With DFT (r2SCAN), we obtain for rhombohedral Np$_{2}$NiIr$_{3}$ intermetallic (No. 166) a net magnetization of 1.2 μB per atom.
With DFT (LDA), we obtain for the (10-1) surface of monoclinic zirconium nitride Zr$_{5}$N$_{6}$ (No. 12) a work function of 3.1 eV.
With hybrid DFT (HSE06), we obtain for Ba4TbO(BO3)3 (Cm) (remark: 4f levels left out) a calculated minimum direct energy gap of 5.55 eV.
Calculations on Cs2Li2HfSe4 (C222) with G0W0 with spin-orbit coupling yield a calculated band gap of 4.4 eV.
Calculations on the (10-10) surface of LiAgTiF6 (P-31c) with r2SCAN+rVV10 (remark: about 0.7 eV more on a face of like energy) yield an electron affinity (semilocal DFT) of 3.65 eV and an ionization potential (semilocal DFT) of 6.11 eV.
With the study of adsorption in HSE06+D4 (starting from r2SCAN+rVV10's structures), we obtain for the (001) surface of monoclinic lanthanum tin telluride La$_{2}$SnTe (No. 15) a hydrogen adsorption energy E$_{ads}$ at the HSE06-D4 level of -0.23 eV.
With the study of a defect (r2SCAN+rVV10, against HSE06's band edges), we obtain for the H interstitial (H$_\text{i}$) in monoclinic magnesium zinc telluride MgZn$_{2}$Te$_{3}$ (No. 9) a defect formation energy E$_{f}$ (E$_{F}$ at midgap, most favorable chemical potentials) of 1.80 eV.
Calculations on the (0001) surface of rhombohedral vanadium iron germanide VFe$_{6}$Ge (No. 166) (slab: large) with RPBE yield a H adsorption energy (RPBE) of -0.36 eV, a RPBE adsorption energy of CH$_{3}$ of 0.80 eV and an E$_{ads}$(H) − E$_{ads}$(CH$_{3}$) (RPBE) of -1.16 eV.